Simulation summary

ruthenium monoaluminide (Pm-3m), boron interstitial defect, p(B₂H₆) = p(H₂) = 1 bar, assuming no compound formation
functional: r2SCAN meta-GGA
remark: not checked against measurements; beyond the dilute limit, so only a formal value
log10 of the solubility in B atoms per host atom (400 °C): -0.8
log10 of the solubility in B atoms per host atom (800 °C): 1.5